## In3Ga2AlP6 (indium gallium aluminum phosphide) (Pmm2)
PBEsol results
minimum optical phonon frequency ω_min at the Γ point (imaginary modes negative): 51.36 cm-1

## Cu2HgGeSTe2Se (Cm), using the Cu2HgSiSTe2Se cell parameters
PET-OMat-S (machine-learned potential) results
minimum optical phonon frequency ω_min at the Γ point (imaginary modes negative): 24.51 cm-1

## BaZrPb2O6 (barium zirconium lead oxide) (P4mm)
SevenNet-l3i5 (machine-learned potential) results
remark: doubtful: it relaxed to a cell whose proportions differ from the given one's by over 8%
minimum optical phonon frequency ω_min at the Γ point (imaginary modes negative): -77.14 cm-1

## LaMn2Ga2 (I4/mmm)
HSE06 results
remark: not the ground state
minimum optical phonon frequency ω_min at the Γ point (imaginary modes negative): 100.6 cm-1

## Sn3PtS4Se2Te2 (P1)
rVV10 results
minimum optical phonon frequency ω_min at the Γ point (imaginary modes negative): 52.44 cm-1

## MgCdZn2O4 (magnesium cadmium zinc oxide) (I-4m2)
PBEsol results
minimum optical phonon frequency ω_min at the Γ point (imaginary modes negative): 114.5 cm-1
⟨ε_∞⟩: 5.153
zero-frequency electronic refractive index (directional average): 2.270
Δn (n_e − n_o): -0.038

## KScMnCl6 (potassium scandium manganese chloride) (P312)
PBEsol results
minimum optical phonon frequency ω_min at the Γ point (imaginary modes negative): 59.58 cm-1

## intermetallic Zr2IrCo3 (R-3m)
HISS results
minimum optical phonon frequency ω_min at the Γ point (imaginary modes negative): 69.44 cm-1

## Ag2Al (Cm)
PBEsol results
minimum optical phonon frequency ω_min at the Γ point (imaginary modes negative): 71.47 cm-1

## intermetallic PdCu7 (Fm-3m)
HISS results
minimum optical phonon frequency ω_min at the Γ point (imaginary modes negative): 100.1 cm-1

## VGeAs (I4mm)
r2SCAN results
minimum optical phonon frequency ω_min at the Γ point (imaginary modes negative): 159.4 cm-1

## intermetallic V3Cr2W7 (Immm)
PET-OMAD-S (machine-learned potential) results
minimum optical phonon frequency ω_min at the Γ point (imaginary modes negative): 118.4 cm-1

## intermetallic Pd2AgZn (P4/mmm)
PET-OMat-S (machine-learned potential) results
minimum optical phonon frequency ω_min at the Γ point (imaginary modes negative): 108.1 cm-1

## PtRhSi (platinum rhodium silicide) (F-43m)
HSE06 results
minimum optical phonon frequency ω_min at the Γ point (imaginary modes negative): 221.7 cm-1

## LaBiO2Te (I4mm)
MACE-MPA-0+D3(BJ) (machine-learned potential) results
minimum optical phonon frequency ω_min at the Γ point (imaginary modes negative): 57.01 cm-1

## Bi2SnSe5 (bismuth tin selenide) (P1)
rVV10 results
minimum optical phonon frequency ω_min at the Γ point (imaginary modes negative): 31.14 cm-1